With LAK, we obtain for EuPO4 (P21/c) a spin moment of Eu of 6.07 μB.